Computed values

1. F5 W1 in C2/c: r2SCAN+U+rVV10 elastic constant C11 29.6 GPa, elastic constant C12 13.8 GPa, elastic constant C13 22.3 GPa, elastic constant C22 36.1 GPa, elastic constant C23 7.2 GPa, elastic constant C33 90.8 GPa
2. Hf1 Pt5 Zn2 in I4/mmm: r²SCAN real part of the dielectric constant at a wavelength of 633 nm 13, optical dielectric constant (imaginary part, 633 nm) 21